DFT results

| Crystal | Method | Remark | Result |
|---|---|---|---|
| ThNiSn (110) (F-43m)/YBO3 (100) (Cmcm) heterostructure | r2SCAN+rVV10 with HSE06 band edges | - | ΔEv (ThNiSn relative to YBO3) 4.43 eV; ΔEc (ThNiSn relative to YBO3) -2.46 eV |
| CdSSe (87.5% Se)/CdSe, pseudomorphic on CdSe(001) | HSE06 + spin-orbit coupling | - | ΔEc (CdSe relative to CdS0.125Se0.875) -0.007 eV; ΔEv (CdS0.125Se0.875 relative to CdSe) -0.034 eV; calculated band gap of CdS0.125Se0.875 1.428 eV; calculated band gap of CdSe 1.387 eV |
| Cu (111) bonded to Hf-terminated SrHfO3 (101) (orthorhombic perovskite structure) | r2SCAN+rVV10 | - | interface spacing 2.21 Å |
| In0.3125Al0.3125Ga0.375As0.625Sb0.375/In0.75Al0.1875Ga0.0625As0.5Sb0.5, pseudomorphic on GaSb(001) | HSE06 + spin-orbit coupling | - | ΔEc (In0.75Al0.1875Ga0.0625As0.5Sb0.5 relative to In0.3125Al0.3125Ga0.375As0.625Sb0.375) -0.113 eV; ΔEv (In0.3125Al0.3125Ga0.375As0.625Sb0.375 relative to In0.75Al0.1875Ga0.0625As0.5Sb0.5) -0.049 eV; calculated band gap of In0.3125Al0.3125Ga0.375As0.625Sb0.375 0.620 eV; calculated band gap of In0.75Al0.1875Ga0.0625As0.5Sb0.5 0.457 eV |
| Se-doped Au | r²SCAN | - | SFE change per unit solute content -6.453 mJ/m² per at.%; stacking fault energy of the pure metal 32.428 mJ/m²; volume change per dissolved impurity atom 5.258 Å³ |
| V3Mn–amorphous ZrO2 interface | r2SCAN with HSE06 band edges | a learned potential made the glass; doubtful | ΦBp 3.974 eV |
| TiSi2 (021) (Cmcm) grown on YScO3 (100) (Pnma) | r2SCAN+rVV10 | - | shortest distance across the interface 1.73 Å; dipole-induced potential shift at the interface 1.97 eV |
| Pd (001) bonded to Hf-terminated SrHfO3 (101) (orthorhombic perovskite structure) | r2SCAN+rVV10 with HSE06 band edges | - | ΦBn 3.24 eV |